1. stishovite (SiO2) (P42/mnm, #136), fluorine-on-oxygen substitution, +1% biaxial strain in the (001) plane, 1/16 doping: DFT (PBE) unit-cell edge length a 4.276 Å, length of lattice vector c 2.744 Å, average of the 3 shortest interatomic distances from the doping site 1.969 Å, volume change per atom 2.451 %
2. Ga1 In1 Se2 (R3m, #160), two-dimensional crystal, 2-layer: r2SCAN meta-GGA (remark: doubtful) ionization potential (IP) 6.05 eV
3. Se4 Ti1 W1 (P-6m2, #187): DFT (PBEsol) electronic density of states near the Fermi level (within about 0.4 eV) 0.332 states/eV per atom
4. H2 Mn1 O2, neutral manganese-site vacancy in a sheet, relative to the pure elements, supercell of 35 atoms: DFT (PBEsol) (remark: not the ground state) defect formation energy -0.56 eV